Computed values

Calculations on Fr4Mg2SeS3 in Cm with LC-ωPBE (remark: doubtful: it includes the strain energy of another functional's geometry) yield an enthalpy of mixing ΔH_mix from the Ibam end members Fr2MgS2 and Fr2MgSe2 of 1.350 meV per atom.